Calculated properties

According to a mean-field microkinetic model on r²SCAN+rVV10//rev-vdW-DF2 (worse than guessing on published processes), Rh growth on Rh(111) by thermal ALD from (1,3-cyclohexadiene)(ethylcyclopentadienyl)rhodium, O3 and H2 dosed in that order (doses: 10 Pa for 2 s then 100 Pa for 10 s then 100 Pa for 10 s, with 5 s purges, chd: 1,3-cyclohexadiene) (remark: this model missed its lab check; the model has no sink for the precursor's carbon, so any that stays limits growth; the slab's lower magnetic state isn't used; no growth of Rh; that may be false, as this functional puts deposition too far uphill; not yet steady) has a net Rh deposition per ALD cycle at 100 °C of 0.0060 atoms/nm².

At the level of a mean-field microkinetic model on rev-vdW-DF2 (worse than guessing on published processes), thermal ALD of RhSi on Si-terminated MnP-type RhSi(011) (axes b < a < c) from Rh(acac)3, then SiH3Cl (doses: 10 Pa for 2 s then 100 Pa for 10 s, with 5 s purges, acac: acetylacetonate) (remark: this model missed its lab check; growth from the precursor alone may be false; the model has no sink for the precursor's carbon, so any that stays limits growth; some by-products' volatility is assumed; no growth of RhSi, with solid SiO2 favoured; that may be false, as this functional puts deposition too far uphill) shows a net Rh deposition per ALD cycle at 300 °C of 0.13 atoms/nm² and a net Si deposition per ALD cycle at 300 °C of 0.17 atoms/nm².